Relaxed structures from a DFT study of interstitial Ti in Mg3CdTe4 (P-43m)

They can include metastable forms and reference structures, such as a clean host or a free molecule. Learned potentials proposed many of the starting structures, and made any amorphous part.

A periodic cell (Cd6Mg18Te24Ti, charge -1, atomic moments summing to 2 μB), relaxed in r2SCAN+rVV10:
49
Lattice="6.4584 -6.4584 6.4584 6.4584 -6.4584 -6.4584 6.4584 12.9167 0" pbc="T T T"
Te 8.164 -4.756 -4.891
Te 11.383 4.838 -4.773
Te 8.007 1.754 -4.678
Te 11.238 -1.673 -4.443
Mg 9.844 6.559 -3.258
Mg 9.657 -6.41 -3.213
Mg 6.54 -3.246 -3.216
Mg 13.044 3.163 -3.247
Mg 9.645 0.133 -3.116
Mg 12.913 -3.257 -2.993
Mg 6.411 3.478 -3.014
Te 8.097 -8.063 -1.596
Te 4.882 -4.737 -1.57
Te 8.13 -1.651 -1.588
Te 1.707 -1.643 -1.565
Te 17.711 1.611 -1.575
Te 11.314 1.713 -1.575
Te 8.389 4.983 -1.584
Te 11.269 -4.91 -1.505
Te 14.58 -1.575 -1.549
Te 4.885 1.551 -1.544
Cd 5.228 5.767 -1.134
Mg 9.701 -9.652 0.035
Cd 6.457 -6.433 0.039
Cd 0.048 0.004 0.016
Cd 12.908 0.044 0.005
Mg 3.383 3.413 -0.026
Ti 6.454 3.628 -0.038
Cd 12.951 -6.452 0.148
Mg 9.713 -3.232 0.058
Cd 6.38 -0.238 0.063
Mg 9.744 3.279 0.067
Mg 9.567 9.538 0.147
Mg 16.101 -3.146 0.154
Te 7.87 7.898 1.519
Te 11.239 -1.543 1.647
Te 7.926 1.674 1.587
Te 11.299 -8.108 1.722
Te 8.106 -4.802 1.719
Te 4.727 -1.734 1.744
Te 14.568 1.661 1.666
Te 11.307 4.902 1.711
Mg 9.575 0.125 3.171
Mg 12.982 3.311 3.246
Mg 9.584 6.563 3.186
Mg 9.706 -6.45 3.289
Mg 6.435 -3.246 3.331
Te 11.048 1.953 4.664
Te 8.053 -1.559 4.842

A periodic cell (Cd6Mg18Te24Ti, charge +3, atomic moments summing to 0.9 μB), relaxed in r2SCAN+rVV10:
49
Lattice="6.4584 -6.4584 6.4584 6.4584 -6.4584 -6.4584 6.4584 12.9167 0" pbc="T T T"
Te 8.038 -4.811 -4.885
Te 11.328 -1.642 -4.787
Te 8.137 1.619 -4.778
Te 11.228 4.806 -4.795
Mg 9.731 -0.026 -3.206
Mg 6.515 3.239 -3.204
Mg 12.849 3.188 -3.217
Mg 9.637 6.442 -3.212
Mg 9.767 -6.569 -3.133
Mg 6.446 -3.258 -3.014
Te 11.256 -4.794 -1.672
Te 4.899 1.566 -1.666
Te 14.46 4.862 -1.671
Te 11.32 -11.221 -1.586
Te 8.131 -1.648 -1.619
Te 14.543 -1.635 -1.564
Te 11.257 1.62 -1.6
Te 8.121 4.796 -1.594
Te 11.221 8.061 -1.605
Ti 12.927 -9.707 0.01
Cd 12.915 -6.227 0.011
Mg 16.142 -3.257 -0.002
Mg 9.702 -3.22 0.026
Cd 6.528 -0.018 0.017
Cd 12.857 -0.015 0.014
Mg 3.475 3.193 0.003
Mg 9.69 3.205 0.043
Mg 15.89 3.229 -0.01
Cd 6.524 6.422 0.029
Cd 12.835 6.438 0.026
Mg 9.656 9.646 0.033
Cd 6.422 12.66 -0.03
Te 11.319 -8.162 1.572
Te 8.119 -4.884 1.588
Te 4.798 -1.614 1.589
Te 11.288 -1.69 1.679
Te 8.096 1.599 1.682
Te 14.5 1.597 1.661
Te 11.278 4.81 1.688
Te 8.082 8.109 1.688
Mg 6.471 -3.238 3.02
Mg 9.832 0.085 3.162
Mg 6.52 3.244 3.247
Mg 12.863 3.167 3.248
Mg 9.559 6.342 3.165
Mg 9.615 -6.396 3.315
Te 14.573 4.76 4.785
Te 8.051 -1.705 4.893
Te 11.302 1.588 4.905

A periodic cell (Cd6Mg18Te24Ti, atomic moments summing to 1.6 μB), relaxed in r2SCAN+rVV10:
49
Lattice="6.4584 -6.4584 6.4584 6.4584 -6.4584 -6.4584 6.4584 12.9167 0" pbc="T T T"
Cd 7.663 -0.762 -5.263
Te 8.097 -4.92 -4.889
Te 11.234 4.86 -4.854
Te 11.323 -1.57 -4.767
Te 8.256 1.866 -4.622
Mg 6.584 -3.032 -3.323
Mg 12.897 3.272 -3.297
Mg 12.845 -3.29 -3.153
Mg 9.75 6.547 -3.2
Mg 9.858 -6.346 -3.117
Mg 9.833 0.133 -3.09
Mg 6.43 3.303 -3.137
Te 8.08 -8.036 -1.768
Te 4.942 -4.719 -1.7
Te 14.565 -1.616 -1.679
Te 11.329 -11.2 -1.624
Te 8.192 -1.573 -1.581
Te 4.824 1.682 -1.558
Te 8.142 4.903 -1.619
Te 11.524 -4.984 -1.46
Te 11.424 1.724 -1.518
Mg 9.811 -3.333 -0.107
Mg 3.251 -3.205 -0.096
Mg 16.148 -3.207 -0.06
Mg 15.895 3.197 -0.063
Cd 12.912 6.447 -0.085
Cd 12.929 -0.1 0.038
Cd 6.503 0.029 0.026
Mg 9.694 3.28 0.015
Mg 3.198 3.385 0.032
Cd 6.514 6.482 0.04
Cd 6.468 12.778 -0.048
Ti 13.015 -9.421 0.091
Te 8.132 -4.882 1.516
Te 10.99 -8.204 1.609
Te 11.26 -1.678 1.633
Te 4.754 -1.572 1.562
Te 8.101 1.701 1.643
Te 11.291 4.89 1.636
Te 8.139 8.167 1.617
Te 14.497 1.57 1.656
Mg 6.438 -3.265 2.938
Mg 9.717 0.045 3.162
Mg 12.871 3.214 3.189
Mg 9.673 6.493 3.208
Mg 9.703 -6.359 3.252
Te 8.077 -1.74 4.529
Te 14.549 4.816 4.727
Te 11.291 1.613 4.837

A periodic cell (Cd6Mg18Te24Ti, atomic moments summing to 1.6 μB), relaxed in r2SCAN+rVV10 with forces of up to 0.12 eV/Å left:
49
Lattice="6.4584 -6.4584 6.4584 6.4584 -6.4584 -6.4584 6.4584 12.9167 0" pbc="T T T"
Te 11.482 5.043 -5.047
Te 8.114 1.671 -4.771
Te 11.358 -1.501 -4.748
Te 8.245 -4.609 -4.513
Mg 12.749 3.3 -3.358
Mg 9.754 6.34 -3.375
Mg 9.686 -6.537 -3.154
Mg 12.791 -3.284 -3.168
Mg 9.649 0.02 -3.155
Mg 6.448 3.226 -3.191
Mg 6.353 -3.13 -3.148
Te 17.295 1.664 -1.81
Te 14.477 4.735 -1.666
Te 8.124 4.832 -1.655
Te 11.142 8.111 -1.684
Te 14.478 -1.77 -1.592
Te 4.772 1.698 -1.561
Te 11.253 1.681 -1.609
Te 11.212 -4.871 -1.523
Te 8.041 -1.596 -1.544
Cd 12.831 6.454 -0.244
Cd 12.833 -0.081 -0.07
Cd 6.421 6.489 -0.144
Cd 6.412 0.055 0.046
Mg 9.63 3.217 0.026
Cd 12.891 -6.42 0.122
Mg 9.63 -3.226 0.056
Mg 16.236 -3.133 0.13
Mg 16.055 3.269 0.101
Mg 3.295 3.372 0.148
Mg 9.694 9.675 0.103
Te 7.935 -4.92 1.587
Te 14.512 1.488 1.554
Te 7.941 8.11 1.552
Te 11.179 -8.011 1.713
Te 11.22 -1.654 1.688
Te 4.863 -1.638 1.686
Te 8.035 1.671 1.684
Te 11.282 4.859 1.672
Mg 12.841 2.963 3.139
Mg 9.344 6.364 3.136
Mg 9.564 -0.041 3.245
Mg 9.539 -6.417 3.424
Mg 6.424 -3.306 3.4
Ti 6.434 -6.397 3.594
Te 14.493 4.493 4.713
Te 11.124 1.609 4.81
Te 8.028 -1.626 4.931
Cd 7.501 -5.298 5.817

A periodic cell (Cd6Mg18Te24Ti, charge -1, atomic moments summing to 2 μB), relaxed in r2SCAN+rVV10:
49
Lattice="6.4584 -6.4584 6.4584 6.4584 -6.4584 -6.4584 6.4584 12.9167 0" pbc="T T T"
Te 8.168 1.613 -4.809
Te 8.417 -4.781 -4.719
Te 11.394 4.559 -4.74
Mg 9.841 6.56 -3.39
Ti 6.402 -6.307 -3.343
Mg 6.372 -3.301 -3.342
Mg 9.932 -6.449 -3.189
Mg 9.734 -0.066 -3.244
Mg 12.977 2.992 -3.181
Mg 6.526 3.228 -3.24
Te 8.139 -8.101 -1.768
Te 8.196 4.877 -1.751
Te 8.072 -1.684 -1.715
Te 4.863 1.641 -1.687
Te 11.435 -4.777 -1.587
Te 14.652 -1.619 -1.631
Te 11.286 1.525 -1.576
Te 4.693 -4.679 -1.524
Cd 6.461 -6.397 -0.125
Mg 9.69 -3.235 -0.059
Cd 6.535 0.031 -0.079
Mg 9.737 3.28 -0.062
Cd 6.539 6.467 -0.107
Mg 9.665 -9.631 -0.021
Cd 13.001 -6.471 0.028
Mg 16.211 -3.266 -0.001
Mg 3.063 -2.987 -0.002
Cd 12.955 -0.064 0.034
Mg 3.34 3.258 -0.024
Cd 11.813 -11.726 0.812
Te 11.249 -8.007 1.611
Te 8.149 -4.867 1.568
Te 11.293 -1.685 1.632
Te 4.929 -1.6 1.564
Te 8.161 1.658 1.587
Te 14.515 1.683 1.605
Te 11.388 4.813 1.56
Te 4.943 4.858 1.598
Te 8.159 8.045 1.565
Mg 6.559 -3.212 3.123
Mg 9.768 6.422 3.135
Mg 9.739 0.015 3.199
Mg 6.555 3.252 3.207
Mg 9.609 -6.511 3.316
Mg 13.037 3.349 3.305
Te 4.721 -4.638 4.594
Te 8.15 -1.637 4.803
Te 11.333 1.654 4.767
Te 7.885 -7.834 4.98

A periodic cell (Cd6Mg18Te24Ti, charge -1, atomic moments summing to 2 μB), relaxed in r2SCAN+rVV10:
49
Lattice="6.4584 -6.4584 6.4584 6.4584 -6.4584 -6.4584 6.4584 12.9167 0" pbc="T T T"
Te 8.06 -4.778 -4.878
Te 11.239 4.858 -4.871
Te 8.116 1.695 -4.84
Mg 9.681 -6.41 -3.332
Mg 9.681 -0.001 -3.281
Mg 12.85 3.206 -3.34
Mg 6.369 -3.331 -3.162
Mg 9.788 6.526 -3.139
Te 14.721 4.628 -1.912
Te 4.755 1.574 -1.76
Te 8.079 -1.632 -1.717
Te 11.263 1.635 -1.656
Te 8.073 4.819 -1.71
Te 11.237 -4.822 -1.637
Te 14.449 -1.667 -1.611
Te 5.06 -5.059 -1.491
Te 8.193 11.176 -1.531
Mg 16.179 -3.22 -0.079
Cd 6.412 -0.01 -0.113
Mg 3.232 3.197 -0.081
Cd 6.431 6.459 -0.106
Mg 9.753 -9.749 -0.046
Cd 12.918 -6.396 0.032
Mg 9.66 -3.168 -0.034
Cd 12.88 0.009 0.02
Mg 9.593 3.197 -0.047
Mg 9.864 9.48 -0.047
Cd 6.512 12.86 -0.028
Cd 14.07 5.289 0.744
Te 11.342 -8.135 1.596
Te 4.795 -1.599 1.551
Te 11.237 -1.597 1.633
Te 8.005 1.604 1.586
Te 14.623 1.561 1.6
Te 4.807 4.825 1.56
Te 8.034 8.08 1.55
Te 8.045 -4.527 1.702
Te 10.98 4.832 1.652
Mg 13.02 3.346 3.041
Ti 13.006 6.323 3.013
Mg 9.549 -6.552 3.053
Mg 12.867 -3.226 3.199
Mg 9.677 0.081 3.21
Mg 6.404 3.226 3.188
Mg 6.428 -3.013 3.276
Mg 9.498 6.462 3.25
Te 11.348 1.713 4.712
Te 11.316 8.052 4.727
Te 8.12 -1.521 4.868

A periodic cell (Cd6Mg18Te24Ti, atomic moments summing to 1.6 μB), relaxed in r2SCAN+rVV10:
49
Lattice="6.4584 -6.4584 6.4584 6.4584 -6.4584 -6.4584 6.4584 12.9167 0" pbc="T T T"
Cd 13.703 5.262 -5.269
Te 8.182 -4.488 -4.894
Te 11.344 -1.507 -4.829
Te 11.066 4.649 -4.64
Mg 9.489 -6.516 -3.341
Mg 9.66 0.052 -3.28
Mg 6.337 -3.212 -3.244
Mg 12.846 -3.213 -3.218
Mg 9.639 6.514 -3.188
Mg 12.8 3.099 -3.078
Te 11.178 -4.871 -1.734
Te 8.073 -1.626 -1.743
Te 14.54 -1.634 -1.676
Te 4.751 1.626 -1.628
Te 8.037 4.843 -1.633
Te 14.5 4.778 -1.598
Te 11.228 8.127 -1.585
Te 11.202 1.523 -1.498
Cd 12.891 -6.433 -0.127
Mg 9.675 -3.199 -0.101
Cd 6.636 0.053 -0.061
Mg 16.22 3.123 -0.124
Mg 3.269 3.53 -0.072
Cd 6.451 -6.438 -0.001
Mg 16.09 -3.248 -0.045
Mg 9.685 3.307 -0.004
Cd 6.516 6.559 0.002
Mg 9.581 9.781 0.036
Ti 2.971 -0.055 0.079
Cd 12.96 -0.074 0.053
Te 11.31 -8.099 1.487
Te 14.475 -4.834 1.587
Te 8.04 -4.7 1.556
Te 11.246 -1.67 1.626
Te 4.947 -1.553 1.572
Te 14.558 1.645 1.601
Te 8.087 1.735 1.628
Te 11.252 4.888 1.633
Te 8.11 8.121 1.716
Mg 9.72 -6.395 2.932
Mg 12.885 3.24 3.139
Mg 12.914 -3.21 3.202
Mg 9.71 0.074 3.151
Mg 6.362 -3.337 3.337
Mg 9.777 6.549 3.337
Te 8.212 -8.051 4.52
Te 8.071 -1.552 4.669
Te 11.302 1.672 4.801
Te 11.466 7.907 5.001

A periodic cell (Cd6Mg18Te24Ti, atomic moments summing to 1.6 μB), relaxed in r2SCAN+rVV10:
49
Lattice="6.4584 -6.4584 6.4584 6.4584 -6.4584 -6.4584 6.4584 12.9167 0" pbc="T T T"
Te 8.235 -4.888 -4.891
Te 8.081 1.637 -4.81
Te 11.336 4.845 -4.805
Mg 9.767 -0.054 -3.355
Mg 6.496 -3.312 -3.342
Mg 12.892 3.19 -3.205
Mg 9.722 6.479 -3.231
Mg 13.055 -3.056 -3.061
Mg 9.501 -6.595 -3.047
Te 8.295 -1.84 -1.891
Te 11.315 -4.856 -1.771
Te 8.127 4.823 -1.689
Te 11.319 -11.246 -1.589
Te 4.838 -4.78 -1.637
Te 11.214 1.607 -1.641
Te 4.725 1.739 -1.64
Te 14.593 -1.496 -1.455
Te 14.398 4.759 -1.466
Cd 6.689 -0.27 -0.218
Mg 3.111 3.356 -0.154
Mg 9.742 -3.283 -0.058
Cd 12.876 -6.409 0.01
Cd 0.055 -0.029 -0.035
Mg 9.638 3.24 0.015
Cd 6.506 6.419 -0.042
Mg 9.655 9.7 0.019
Mg 9.696 -9.685 0.054
Mg 16.171 -3.223 0.055
Cd 12.848 0.093 0.094
Cd 12.815 6.505 0.094
Ti 5.093 1.332 1.359
Te 8.082 -4.78 1.614
Te 11.229 -1.632 1.631
Te 4.905 4.687 1.554
Te 8.072 8.066 1.646
Te 11.29 -8.062 1.658
Te 14.544 1.668 1.7
Te 11.209 4.833 1.691
Te 4.62 -1.631 1.776
Te 8.06 1.796 1.764
Mg 9.667 -6.41 3.242
Mg 6.407 -3.186 3.196
Mg 12.881 -3.21 3.241
Mg 9.652 0.06 3.207
Mg 12.868 3.239 3.258
Mg 9.688 6.509 3.295
Te 7.99 -1.528 4.762
Te 14.562 4.806 4.784
Te 11.27 1.615 4.864

A periodic cell (Cd6Mg18Te24Ti, charge -2, atomic moments summing to 1.5 μB), relaxed in r2SCAN+rVV10 with forces of up to 0.11 eV/Å left:
49
Lattice="6.4584 -6.4584 6.4584 6.4584 -6.4584 -6.4584 6.4584 12.9167 0" pbc="T T T"
Te 11.034 -1.316 -5.056
Te 7.911 -4.879 -4.865
Te 11.314 4.817 -4.891
Ti 10.079 -3.452 -3.602
Mg 9.685 6.468 -3.364
Mg 9.816 -6.481 -3.32
Mg 6.349 -3.242 -3.245
Mg 9.626 0.15 -3.2
Mg 12.898 3.244 -3.22
Te 8.137 4.807 -1.877
Te 8.263 -1.845 -1.82
Te 4.938 1.519 -1.772
Te 8.132 -8.037 -1.702
Te 14.541 -1.688 -1.578
Te 11.246 1.722 -1.585
Te 11.228 8.057 -1.646
Te 11.395 -4.81 -1.499
Mg 16.248 -3.313 -0.103
Mg 3.303 3.086 -0.135
Mg 16.131 3.209 -0.094
Cd 13.088 -6.615 -0.002
Cd 12.886 0.003 -0.049
Cd 12.922 6.435 -0.044
Mg 9.673 9.693 0.015
Mg 9.717 -3.245 0.08
Mg 9.49 3.311 0.098
Cd 7.55 5.379 0.963
Cd 5.316 1.283 1.203
Te 11.259 -8.108 1.546
Te 14.529 -4.791 1.549
Te 4.905 -1.652 1.503
Te 8.233 1.273 1.486
Te 8.046 -4.833 1.619
Te 11.268 -1.582 1.633
Te 14.533 1.673 1.558
Te 11.344 4.808 1.622
Te 8.063 8.196 1.632
Mg 6.785 3.359 2.777
Mg 12.893 -3.216 3.135
Mg 9.561 6.373 3.127
Mg 9.701 -6.439 3.155
Mg 6.387 -3.233 3.179
Mg 12.836 3.128 3.253
Mg 9.809 0.074 3.361
Te 8.15 -8.149 4.706
Te 8.135 -1.742 4.737
Te 11.245 8.03 4.749
Te 11.483 1.501 4.974
Cd 12.889 6.316 6.261

A periodic cell (Cd6Mg18Te24Ti, charge -2, atomic moments summing to 2.4 μB), relaxed in r2SCAN+rVV10:
49
Lattice="6.4584 -6.4584 6.4584 6.4584 -6.4584 -6.4584 6.4584 12.9167 0" pbc="T T T"
Te 7.918 -4.876 -4.87
Te 11.252 4.758 -4.866
Ti 10.123 -3.393 -3.57
Mg 9.819 -6.455 -3.321
Mg 6.348 -3.249 -3.261
Mg 12.916 3.216 -3.256
Mg 9.675 6.449 -3.313
Mg 9.703 0.026 -3.223
Te 8.188 -1.798 -1.819
Te 4.94 1.468 -1.771
Te 8.146 4.736 -1.791
Te 8.106 -8.048 -1.725
Te 11.233 8.041 -1.653
Te 14.617 -1.668 -1.619
Te 11.352 1.6 -1.636
Te 11.372 -4.891 -1.451
Mg 3.282 3.038 -0.164
Mg 16.236 -3.379 -0.118
Mg 16.115 3.229 -0.094
Cd 13.095 -6.631 0.039
Cd 6.482 -6.469 -0.034
Mg 3.225 -3.208 -0.043
Mg 9.724 -3.208 -0.01
Cd 12.969 -0.062 -0.004
Mg 9.683 3.196 -0.04
Cd 7.351 5.498 0.847
Cd 5.317 1.316 1.223
Te 4.54 5.166 1.218
Te 4.878 -1.651 1.49
Te 11.231 -8.113 1.561
Te 8.062 -4.797 1.591
Te 14.557 -4.815 1.599
Te 11.263 -1.587 1.629
Te 8.243 1.539 1.601
Te 14.551 1.669 1.59
Te 11.295 4.824 1.593
Te 8.133 8.15 1.627
Mg 6.545 3.365 3.009
Mg 9.67 -6.432 3.149
Mg 12.855 -3.259 3.147
Mg 6.398 -3.197 3.147
Mg 12.816 3.154 3.235
Mg 9.677 6.46 3.198
Mg 9.799 0.098 3.337
Te 8.132 -1.721 4.719
Te 14.552 4.795 4.717
Te 4.837 -4.833 4.788
Te 11.517 1.49 4.952
Cd 12.855 6.324 6.357

A periodic cell (Cd12Mg36Te48Ti, charge -2, atomic moments summing to 1.5 μB), relaxed in r2SCAN+rVV10:
97
Lattice="6.4584 12.9167 6.4584 6.4584 6.4584 -12.9167 -6.4584 12.9167 -6.4584" pbc="T T T"
Cd 0.918 18.197 -18.259
Te 1.479 21.199 -17.782
Te 1.639 17.772 -14.589
Mg 3.229 16.148 -12.969
Cd -0.022 19.383 -12.967
Mg 3.209 22.583 -12.953
Cd 6.431 25.838 -12.876
Te 4.744 11.317 -11.293
Te 1.657 14.545 -11.322
Te 8.087 14.554 -11.27
Te -1.645 17.73 -11.337
Te 4.826 17.728 -11.313
Te 1.615 21.003 -11.302
Te 4.787 24.173 -11.288
Te 8.048 27.409 -11.206
Mg -0.028 16.102 -9.757
Mg 3.201 6.538 -9.69
Mg 6.378 9.78 -9.666
Mg 9.692 12.956 -9.663
Mg 6.452 16.157 -9.682
Mg 3.196 19.33 -9.736
Mg 6.471 22.594 -9.724
Mg 3.197 25.821 -9.7
Mg 0.056 9.777 -9.558
Mg 3.104 12.836 -9.625
Mg 6.393 29.008 -9.605
Te -1.789 14.481 -8.409
Te 4.823 20.962 -8.173
Te 4.785 8.151 -8.071
Te 8.079 11.326 -8.073
Te 4.789 14.553 -8.133
Te 1.581 17.724 -8.133
Te 8.097 17.773 -8.123
Te 8.154 24.132 -8.14
Te 1.601 24.17 -8.124
Te 4.782 27.386 -8.038
Te 1.442 11.482 -7.937
Mg 3.083 9.793 -6.555
Cd 6.398 12.939 -6.454
Mg 9.651 16.15 -6.478
Mg 3.247 16.196 -6.5
Cd 0.016 19.419 -6.469
Cd 6.502 19.433 -6.457
Mg 9.801 22.496 -6.543
Mg 3.244 22.562 -6.541
Cd 6.552 25.775 -6.506
Mg -3.392 9.775 -6.374
Ti -3.238 12.922 -6.363
Mg -3.064 16.061 -6.361
Cd -0.941 14.11 -5.339
Te 4.937 24.074 -4.971
Te -1.477 11.102 -4.889
Te 4.781 11.263 -4.851
Te 4.834 17.793 -4.857
Te 1.681 8.063 -4.841
Te 8.061 14.548 -4.829
Te -1.57 17.826 -4.769
Te 1.666 21.022 -4.845
Te 8.082 21.096 -4.821
Te 1.764 14.674 -4.749
Te 11.132 17.651 -4.712
Mg 3.252 25.832 -3.691
Mg -3.23 12.916 -3.426
Mg 6.416 9.673 -3.27
Mg 0.029 22.642 -3.263
Mg 3.211 6.394 -3.231
Mg 0.055 9.604 -3.204
Mg 3.21 12.887 -3.234
Mg 6.444 16.179 -3.248
Mg 3.279 19.425 -3.21
Mg -0.026 3.126 -3.073
Mg 0.068 16.221 -3.144
Te 1.817 24.273 -1.958
Te 4.801 8.085 -1.655
Te -1.644 14.541 -1.665
Te 4.8 14.564 -1.679
Te 8.046 17.8 -1.663
Te 1.708 4.76 -1.572
Te -1.612 8.05 -1.615
Te 1.629 11.273 -1.616
Te 1.69 17.812 -1.563
Te -1.6 21.058 -1.627
Te 4.774 21.083 -1.583
Cd 6.405 12.903 -0.057
Mg 9.641 16.184 -0.067
Cd 0.032 6.386 0.01
Mg 3.227 9.677 0.01
Cd -0.004 12.953 -0.003
Mg 3.273 16.157 0.03
Cd 6.402 19.42 0.003
Te 7.975 14.63 1.499
Te 4.803 11.29 1.626
Te 1.673 14.541 1.633
Te 4.897 17.692 1.676
Mg 3.281 19.332 3.215
Mg 3.332 13.009 3.307
Te 4.997 14.358 4.988

A periodic cell (Cd12Mg36Te48Ti, charge -2, atomic moments summing to 1.5 μB), relaxed in r2SCAN+rVV10 with forces of up to 0.11 eV/Å left:
97
Lattice="6.4584 12.9167 6.4584 6.4584 6.4584 -12.9167 -6.4584 12.9167 -6.4584" pbc="T T T"
Te 1.47 21.053 -17.622
Mg 3.25 12.969 -16.093
Mg 0.032 16.2 -16.057
Te 4.835 14.603 -14.498
Te 1.636 17.829 -14.472
Te 4.831 27.53 -14.454
Te 4.89 21.081 -14.308
Mg 3.23 16.197 -12.868
Mg 3.245 9.749 -12.827
Cd 0.033 12.961 -12.843
Cd 6.463 12.981 -12.828
Cd -0.022 19.424 -12.816
Cd 6.468 25.859 -12.832
Mg 3.245 22.62 -12.709
Te 4.857 17.812 -11.276
Te 4.779 11.393 -11.194
Te 1.672 14.585 -11.241
Te 8.022 14.7 -11.209
Te -1.671 17.805 -11.205
Te 1.599 21.056 -11.174
Te 8.132 21.051 -11.218
Te 4.827 24.275 -11.155
Te 8.095 27.518 -11.218
Mg -0.006 16.178 -9.667
Mg 3.276 19.436 -9.676
Mg 3.217 6.513 -9.604
Mg 6.312 9.754 -9.593
Mg -3.185 12.95 -9.642
Mg 9.576 13.106 -9.59
Mg 6.386 16.225 -9.583
Mg 9.705 19.411 -9.617
Mg 6.481 22.637 -9.625
Mg 3.217 25.89 -9.574
Mg 0.064 9.786 -9.545
Mg 3.121 12.908 -9.508
Mg -0.078 22.526 -9.488
Te 1.739 17.726 -8.24
Te 8.168 11.221 -8.06
Te -1.592 14.557 -8.102
Te 4.77 8.139 -7.977
Te 4.819 14.577 -8.007
Te 8.098 17.795 -8.026
Te 4.853 21.053 -8.037
Te 11.293 21.069 -8.025
Te 1.624 24.234 -8.031
Te 8.121 24.235 -8.046
Te 4.834 27.53 -8.013
Te 1.48 11.457 -7.905
Mg -3.209 16.136 -6.501
Cd 12.878 19.328 -6.467
Mg 3.225 3.285 -6.373
Cd 0.007 6.558 -6.407
Mg -3.178 9.707 -6.403
Mg 3.111 9.817 -6.449
Cd 6.422 12.935 -6.382
Mg 9.684 16.201 -6.385
Cd 6.473 19.429 -6.361
Mg 3.256 22.666 -6.401
Mg 3.097 16.183 -6.336
Cd 1.128 18.337 -5.436
Cd -1.162 14.215 -5.174
Te 1.763 14.252 -4.889
Te -1.888 18.087 -4.903
Te 4.907 11.2 -4.779
Te -1.591 11.285 -4.807
Te 8.111 14.564 -4.779
Te 4.858 17.763 -4.775
Te 1.663 21.15 -4.776
Te 4.868 24.23 -4.78
Te 1.673 8.117 -4.744
Te 11.278 17.777 -4.732
Te 8.108 21.073 -4.747
Mg 0.359 16.344 -3.642
Ti -2.791 15.937 -3.503
Mg 0.02 3.301 -3.171
Mg 0.01 9.727 -3.208
Mg -3.123 12.907 -3.18
Mg 3.336 12.858 -3.183
Mg 6.467 16.173 -3.183
Mg 3.14 19.363 -3.217
Mg 0.015 22.636 -3.182
Mg 3.31 6.591 -3.059
Te 1.611 4.898 -1.577
Te 1.735 11.226 -1.595
Te 4.851 14.569 -1.574
Te 8.086 17.772 -1.572
Te 4.807 21.011 -1.629
Te 1.662 24.225 -1.58
Te 1.614 17.743 -1.508
Te 5 7.942 -1.381
Mg 3.348 9.597 0.012
Cd 0.182 12.839 0.061
Cd 6.465 12.937 0.088
Mg 3.265 16.185 0.054
Te 4.808 11.31 1.707
Te 8.091 14.585 1.709
Te 4.843 17.795 1.685

A periodic cell (Cd6Mg18Te24Ti, charge -1, atomic moments summing to 1.9 μB), relaxed in r2SCAN+rVV10 with forces of up to 0.10 eV/Å left:
49
Lattice="6.4584 -6.4584 6.4584 6.4584 -6.4584 -6.4584 6.4584 12.9167 0" pbc="T T T"
Te 11.027 -1.347 -5.033
Te 7.899 -4.9 -4.87
Te 11.262 4.787 -4.889
Ti 10.025 -3.478 -3.594
Mg 9.8 -6.496 -3.299
Mg 6.354 -3.229 -3.261
Mg 12.916 3.24 -3.268
Mg 9.691 6.478 -3.327
Mg 9.589 0.163 -3.207
Te 8.25 -1.826 -1.818
Te 8.202 4.72 -1.808
Te 8.112 -8.062 -1.696
Te 14.585 -1.688 -1.698
Te 4.927 1.499 -1.748
Te 11.364 1.608 -1.652
Te 11.262 8.048 -1.657
Te 11.38 -4.787 -1.48
Mg 16.239 -3.336 -0.152
Mg 3.268 3.074 -0.152
Mg 16.117 3.218 -0.061
Cd 13.076 -6.602 0.02
Mg 3.247 -3.227 -0.037
Cd 12.977 -0.087 -0.042
Mg 9.717 3.182 -0.04
Cd 12.919 6.421 -0.026
Mg 9.696 -3.219 0.097
Cd 7.324 5.589 0.738
Cd 5.282 1.254 1.198
Te 4.885 -1.662 1.521
Te 8.224 1.474 1.511
Te 11.248 -8.093 1.56
Te 8.039 -4.833 1.623
Te 14.516 -4.747 1.552
Te 11.267 -1.559 1.642
Te 14.53 1.646 1.574
Te 11.284 4.812 1.617
Te 8.153 8.154 1.649
Mg 6.595 3.294 2.904
Mg 9.679 -6.44 3.168
Mg 6.425 -3.197 3.187
Mg 12.847 -3.22 3.17
Mg 12.81 3.117 3.241
Mg 9.708 6.483 3.223
Mg 9.794 0.134 3.327
Te 8.151 -1.683 4.737
Te 14.585 4.745 4.698
Te 4.861 -4.826 4.825
Te 11.516 1.463 4.989
Cd 12.886 6.266 6.294
